Simulation summary

ordered Hg₀.₁₂₅Zn₀.₈₇₅S₀.₅Te₀.₅ (#156), neutral Zn vacancy (site 4 of 7), 48-atom supercell, referenced to the pure elements
functional: MACE-MPA-0 (machine-learned potential)
energy of formation: 1.92 eV